Q: What does r2SCAN+rVV10//rev-vdW-DF2 give for the reaction 1/2 [RhCl(PF3)2]2(g) + 1/2 H2O(g) → Rh(s) + 2 PF3(g) + 1/4 O2(g) + HCl(g) (remark: this method missed its lab check, putting depositions too far uphill)?
A: The electronic energy change of the reaction, ΔE is 2.87 eV, the ΔG_rxn (200 °C, each gas at 1 bar) is 0.97 eV, the ΔG_rxn (300 °C, each gas at 1 bar) is 0.62 eV and the ΔG_rxn (400 °C, each gas at 1 bar) is 0.29 eV.

Q: What does HSE06 ΔSCF on r2SCAN geometries give for an O atom (of a hydroxyl; neighbours Zn at 2.02 Å (which has 4 O), In at 2.13 Å (5 O), In at 2.38 Å (5 O); H at 0.970 Å; 0.97 Å from the defect) at interstitial H (charge +1; as a hydroxyl; nearest metals Zn at 2.5 Å, In at 2.5 Å, Zn at 2.7 Å, In at 2.8 Å and Ga at 3.5 Å) in amorphous InGaZnO_x (In/Ga/Zn molar ratio 3/1/2) (remark: a learned potential made the glass; includes a lasting rearrangement of the glass; without the cell's charged background, about 0.2 eV higher per unit of positive charge)?
A: The O 1s core-level binding energy shift relative to the O average in the defect-free film is 2.10 eV.

Q: What does r2SCAN+rVV10 give for polar orthorhombic (Pca21) ZrO2 with Mn on 9.38% of the cation sites and compensating vacancies on 4.69% of the O sites (stress-free, one quasi-random Zr29Mn3O61 cell) (remark: not checked against measurements; a more distorted form of the stress-free polar phase is lower)?
A: The calculated energy gap (counting any defect levels) is 1.9 eV.

Q: What does LAK on r2SCAN geometries give for an O atom (bonded to 1 In and 2 Ga at 1.85 to 2.17 Å) in amorphous InGaZnO_x (In/Ga/Zn molar ratio 1/3/2) (defect-free quenched configuration #1) (remark: such values missed their lab check; a learned potential made the glass)?
A: The ¹⁷O quadrupolar coupling constant C_Q is 4.80 MHz.

Task: estimate the transition-state theory on optB88-vdW//r2SCAN+rVV10 result for isopropoxodimethylaluminium adsorbed on a-Si3N4 with an areal density of 4.3 per nm² for NH2 and 4.3 per nm² for NH (1.16 nm² supercell) (remark: not checked against measurements; one patch of a glass that a learned potential made; the slab has a lower form).
Answer: Arrhenius activation energy of molecular desorption at 250 °C 1.88 eV, base-10 logarithm of the rate constant for desorption of the intact molecule in s⁻¹ at 150 °C -2.1, base-10 logarithm of the rate constant for desorption of the intact molecule in s⁻¹ at 250 °C 2.2, base-10 logarithm of the rate constant for desorption of the intact molecule in s⁻¹ at 350 °C 5.1 and base-10 logarithm of the rate constant for desorption of the intact molecule in s⁻¹ at 450 °C 7.2

Task: estimate the ωB97M-V//ωB97X-D3(BJ) result for anion dissociation (SnF4(C2H4)⁻ → SnF3(C2H4) + F⁻, gas phase) (remark: not checked against measurements).
Answer: ΔE_diss(0 K) 3.40 eV

Task: estimate the rev-vdW-DF2 result for PF3 adsorbed on Ru(0001) with an O precoverage of 9.8 nm⁻² (surface cell area 1.02 nm²).
Answer: net QTAIM charge on the adsorbate 0.11 e, work-function difference between the surface with and without the adsorbate -0.13 eV and highest-frequency harmonic mode of the adsorbate 868 cm-1

Task: estimate the DD-PBE0 on HSE06 geometries result for an Al antisite on the N site in wurtzite AlN (P63mc) (charge -1, spin 1/2, about Cs symmetry, nucleus: Al with 3 N at 1.89 to 1.90 Å and 1 Al at 2.25 Å, 2.25 Å from the atom with the most spin).
Answer: ²⁷Al nuclear quadrupole coupling constant (NQCC) -7.30 MHz and local spin population from Voronoi analysis 0.014 electrons

Q: What does DFT-LDA give for (Ca, Hf)-codoped w-Al0.75Sc0.25N with Ca on 2.08% and Hf on 2.08% of cation sites (no applied stress, one SQS realization with cell contents Al34Sc12HfCaN48) (remark: the same calculation in HSE06 missed its lab check)?
A: The calculated energy gap (counting any defect levels) is 3.3 eV.

Q: What does rev-vdW-DF2 give for the cyclo[CCHCH(O)CHCHCH] surface species on molybdenum (321) (remark: this method missed its lab check)?
A: The formation energy E_f with respect to gaseous H2O, CH4 and H2 is 4.35 eV.

Task: estimate the LAK result for H_i in an amorphous-SiO2 stack bounded by Ru(0001) electrodes, with 1.1 more O atoms per nm² (6.2 Å from the electrode surface plane at interface 1, inside amorphous SiO2, 10.5×10¹³ cm⁻²) (remark: one site in one model; the defect moves or rebonds away from this site).
Answer: ΔN_Bader of the electrode due to the defect (positive for electrons gained) -0.63 and Bader charge of the H atom -0.72 e

Q: What does r2SCAN meta-GGA give for an O atom (bonded to 1 In and 2 Ga; 2.78 Å from the defect) at interstitial H (charge -1; as H on metal; nearest metals Zn at 1.8 Å, In at 1.9 Å, Zn at 2.8 Å, Ga at 3.0 Å and Zn at 3.2 Å) in amorphous InGaZnO_x (In/Ga/Zn molar ratio 1/2/1) (remark: not checked against measurements; a learned potential made the glass; usually not the lowest form at this charge; includes a lasting rearrangement of the glass; without the cell's charged background, about 0.2 eV higher per unit of positive charge; with the core hole its sign may differ)?
A: The initial-state O 1s core-level binding energy shift relative to the O average in the defect-free film is -0.20 eV and the initial-state contribution to the O 1s binding energy shift, referenced to the same atom with no defect present is -0.37 eV.

Task: estimate the r2SCAN ΔSCF on r2SCAN+rVV10 geometries result for a surface Si atom (bonded to 3 Si, and to B of the adsorbate; 0.2 Å below the adsorbate-free surface's top heavy atom) beside reacted BMe3 (split into C2H6B (on Si) and CH3 (on Si)) on Si(100)-p(2×2) (clean, buckled dimers) (areal coverage of 0.85 per square nanometer) (remark: its lab check passed, but had no case like this; other products may be lower).
Answer: Si 2p3/2 XPS peak position on a binding-energy scale zeroed at the adsorbate-free surface's vacuum level and calibrated with one measured line 104.12 eV, ΔBE(Si 2p3/2) vs. the substrate peak -0.13 eV, Si 2p3/2 initial-state shift vs. the substrate line -0.29 eV and final-state contribution to the Si 2p3/2 core-level shift relative to the substrate peak 0.16 eV

Q: What does HSE06 hybrid DFT give for near-interface V_N, Si3N4 on the polar faces of GaN (a-Si3N4/GaN(0001) Ga-face, interface 1, 1.2 Å into the a-Si3N4, site bonded to 1 Ga and 2 Si) (remark: one site in one model; a metastable level; this method missed its lab check)?
A: The +3/+2 CTL relative to the GaN VBM is 1.16 eV, the (+3/+2) charge transition level below the CBM of GaN is 2.05 eV, the (+3/+2) charge transition level above the a-Si3N4 VBM is 0.66 eV and the conduction band minimum of amorphous Si3N4 minus the (+3/+2) charge transition level is 3.78 eV.

Q: What does r2SCAN meta-GGA give for a H substitutional in diamond-cubic Ge (Fd-3m) (remark: this charge state isn't settled)?
A: The Q_Bader(H), q = -1 is -0.28 e, the Q_Bader(H), q = -2 is -0.28 e and the Q_Bader(H), q = -3 is -0.32 e.

Q: What does r2SCAN+rVV10 give for NaCl-type GaN with 16.7% Ca and 16.7% Zr substitution on the cation sublattice (no applied stress, one SQS realization with cell contents Ga32Ca8Zr8N48)?
A: The average effective coordination number of Ga is 4.2, the mean bond length of gallium atoms is 2.033 Å, the average effective coordination number of Zr is 5.4, the mean bond length of zirconium atoms is 2.194 Å, the average effective coordination number of Ca is 5.6 and the mean bond length of calcium atoms is 2.404 Å.